First-principles data

According to r2SCAN, the Ta-Ni-Ir-Zn compound TaNiIrZn (I-4m2, #119) has a principal EFG component V_zz at the Ta site of -4.10 ×10²¹ V/m², an absolute value of the nuclear quadrupole coupling constant of tantalum of 314 MHz and a highest-frequency Ta NQR line of 67.4 MHz.

According to r2SCAN, the Ba-Pt-Zn compound Ba₂PtZn₇ (P-4m2, #115) has a principal EFG component V_zz at the Pt site of 10.0 ×10²¹ V/m² and an EFG asymmetry (Pt) of 0.00.

According to r2SCAN+rVV10, RbHg2BSe4 (I222) has a principal EFG component V_zz at the Hg site of -56.9 ×10²¹ V/m² and an EFG asymmetry (Hg) of 0.07.

According to r2SCAN, sodium ytterbium osmium oxide (NaYb₂OsO₆) (Pmn2₁, #31) has a principal EFG component V_zz at the Os site of -7.49 ×10²¹ V/m² and an EFG asymmetry (Os) of 0.07.

According to r2SCAN+rVV10, SrPtBi3 (Pmn21) has a principal EFG component V_zz at the Pt site of -6.35 ×10²¹ V/m² and an EFG asymmetry (Pt) of 0.53.

According to r2SCAN, Ba2SrCaPt (P4/mmm) has a principal EFG component V_zz at the Pt site of -6.56 ×10²¹ V/m² and an EFG asymmetry (Pt) of 0.00.

At the r2SCAN level, cesium gold fluoride (Cs₂AuF₆) (C2/m, #12) shows a principal EFG component V_zz at the Au site of -26.3 ×10²¹ V/m² and an EFG asymmetry (Au) of 0.06.

At the r2SCAN level, Zr₄AuC₂Bi (P-6m2, #187) shows a principal EFG component V_zz at the Au site of -31.1 ×10²¹ V/m², an EFG asymmetry (Au) of 0.00, an absolute value of the nuclear quadrupole coupling constant of gold of 411 MHz, a highest-frequency Au NQR line of 206 MHz and a principal EFG component V_zz at the C site of 0.03 ×10²¹ V/m².

According to r2SCAN, Li2PdPtH6 (R-3) has a principal EFG component V_zz at the Pt site of 0.10 ×10²¹ V/m² and an EFG asymmetry (Pt) of 0.00.

According to r2SCAN+rVV10, calcium gold fluoride (CaAu₂F₁₂) (C2, #5) has a principal EFG component V_zz at the Au site of -3.55 ×10²¹ V/m² and an EFG asymmetry (Au) of 0.09.

At the r2SCAN level, titanium chromium iridium boride (TiCrIr₂B₂) (P-62m, #189) shows a principal EFG component V_zz at the Ir site of 15.2 ×10²¹ V/m², an EFG asymmetry (Ir) of 0.75, an absolute value of the nuclear quadrupole coupling constant of iridium of 300 MHz and a highest-frequency Ir NQR line of 163 MHz.

According to r2SCAN, MnPdAu2 (P4/mmm) has a principal EFG component V_zz at the Au site of -11.4 ×10²¹ V/m², an EFG asymmetry (Au) of 0.00, an absolute value of the nuclear quadrupole coupling constant of gold of 151 MHz and a highest-frequency Au NQR line of 75.6 MHz.

According to r2SCAN, Th2OsZn (P21/m) has a principal EFG component V_zz at the Os site of 25.0 ×10²¹ V/m², an EFG asymmetry (Os) of 0.95, an absolute value of the nuclear quadrupole coupling constant of osmium of 520 MHz and a highest-frequency Os NQR line of 297 MHz.

At the r2SCAN level, the Sc-Ir-Cu compound Sc₄IrCu₃ (P4/mmm, #123) shows a principal EFG component V_zz at the Ir site of -1.02 ×10²¹ V/m² and an EFG asymmetry (Ir) of 0.00.

At the r2SCAN level, BaAuSeF (Cmme, #67) shows a principal EFG component V_zz at the Au site of -38.8 ×10²¹ V/m² and an EFG asymmetry (Au) of 0.66.

According to r2SCAN+U, MnOsSb₂O₆ (P2₁/c, #14) has a principal EFG component V_zz at the Os site of -15.7 ×10²¹ V/m² and an EFG asymmetry (Os) of 0.92.

At the r2SCAN level, calcium iridium silicide (Ca₃Ir₂Si₃) (Pnma, #62) shows a principal EFG component V_zz at the Ir site of 10.4 ×10²¹ V/m², an EFG asymmetry (Ir) of 0.82, an absolute value of the nuclear quadrupole coupling constant of iridium of 205 MHz and a highest-frequency Ir NQR line of 114 MHz.

At the r2SCAN+rVV10 level, gold aluminum telluride (AuAlTe₂) (Cc, #9) shows a principal EFG component V_zz at the Au site of 38.0 ×10²¹ V/m², an EFG asymmetry (Au) of 0.29, an absolute value of the nuclear quadrupole coupling constant of gold of 502 MHz and a highest-frequency Au NQR line of 255 MHz.

According to r2SCAN, Y3Au2Al7 (Cmmm) has a principal EFG component V_zz at the Au site of 2.95 ×10²¹ V/m², an EFG asymmetry (Au) of 0.67, an absolute value of the nuclear quadrupole coupling constant of gold of 39.0 MHz and a highest-frequency Au NQR line of 20.9 MHz.

At the r2SCAN level, the Au-Zn-In compound AuZn₁₁In (C2/m, #12) shows a principal EFG component V_zz at the Au site of -15.5 ×10²¹ V/m², an EFG asymmetry (Au) of 0.79, an absolute value of the nuclear quadrupole coupling constant of gold of 205 MHz and a highest-frequency Au NQR line of 113 MHz.

According to r2SCAN, Cs2Pa3IrO12 (C2/m) has a principal EFG component V_zz at the Ir site of -14.8 ×10²¹ V/m², an EFG asymmetry (Ir) of 0.05, an absolute value of the nuclear quadrupole coupling constant of iridium of 291 MHz and a highest-frequency Ir NQR line of 146 MHz.

According to r2SCAN, La₃MgPt₂AuIn₂ (Amm2, #38) has a principal EFG component V_zz at the Au site of -7.86 ×10²¹ V/m², an EFG asymmetry (Au) of 0.29, an absolute value of the nuclear quadrupole coupling constant of gold of 104 MHz and a highest-frequency Au NQR line of 52.7 MHz.

At the r2SCAN level, CaCo2In5 (Immm) shows a principal EFG component V_zz at the Ca site of 1.98 ×10²¹ V/m², an EFG asymmetry (Ca) of 0.06, an absolute value of the nuclear quadrupole coupling constant of calcium of 1.96 MHz, a highest-frequency Ca NQR line of 0.419 MHz, a principal EFG component V_zz at the Co site of -2.97 ×10²¹ V/m² and an EFG asymmetry (Co) of 0.99.

According to r2SCAN, the Ni-Rh-Ir compound Ni₆RhIr (P-6m2, #187) has a principal EFG component V_zz at the Ir site of 1.23 ×10²¹ V/m², an EFG asymmetry (Ir) of 0.00, an absolute value of the nuclear quadrupole coupling constant of iridium of 24.3 MHz and a highest-frequency Ir NQR line of 12.1 MHz.

According to r2SCAN, Ba2CaPt7B2 (R-3m) has a principal EFG component V_zz at the B site of -0.24 ×10²¹ V/m², an absolute value of the nuclear quadrupole coupling constant of boron of 0.234 MHz and a highest-frequency B NQR line of 0.117 MHz.

According to r2SCAN, Mg₂Hg₂SF₆ (Fd-3m, #227) has a principal EFG component V_zz at the Hg site of -55.5 ×10²¹ V/m² and an EFG asymmetry (Hg) of 0.00.

According to r2SCAN, the Ti-Ta-Pd-Pt compound TiTaPdPt (P4mm, #99) has a principal EFG component V_zz at the Pt site of -27.7 ×10²¹ V/m² and an EFG asymmetry (Pt) of 0.00.

According to r2SCAN+rVV10, strontium gold phosphide (Sr₂AuP₂) (C2/m, #12) has a principal EFG component V_zz at the Au site of 51.3 ×10²¹ V/m², an EFG asymmetry (Au) of 0.14, an absolute value of the nuclear quadrupole coupling constant of gold of 679 MHz and a highest-frequency Au NQR line of 340 MHz.

According to r2SCAN, neodymium osmium silicide (NdOs₂Si₂) (I4/mmm, #139) has a principal EFG component V_zz at the Os site of 18.7 ×10²¹ V/m², an EFG asymmetry (Os) of 0.00, an absolute value of the nuclear quadrupole coupling constant of osmium of 389 MHz and a highest-frequency Os NQR line of 194 MHz.

According to r2SCAN, the Ti-Ta-Ir compound Ti₅TaIr₆ (Immm, #71) has a principal EFG component V_zz at the Ta site of 8.04 ×10²¹ V/m², an EFG asymmetry (Ta) of 0.26, an absolute value of the nuclear quadrupole coupling constant of tantalum of 617 MHz and a highest-frequency Ta NQR line of 131 MHz.

According to r2SCAN, mercury zirconium fluoride (HgZrF₅) (P2₁/c, #14) has a principal EFG component V_zz at the Hg site of -40.0 ×10²¹ V/m², an EFG asymmetry (Hg) of 0.26, an absolute value of the nuclear quadrupole coupling constant of mercury of 375 MHz and a highest-frequency Hg NQR line of 189 MHz.

At the r2SCAN level, the Sr-Ir-Au-Al compound Sr₂IrAuAl₄ (Amm2, #38) shows a principal EFG component V_zz at the Ir site of 22.2 ×10²¹ V/m², an EFG asymmetry (Ir) of 0.04, an absolute value of the nuclear quadrupole coupling constant of iridium of 437 MHz, a highest-frequency Ir NQR line of 219 MHz, a principal EFG component V_zz at the Au site of 15.8 ×10²¹ V/m² and an EFG asymmetry (Au) of 0.52.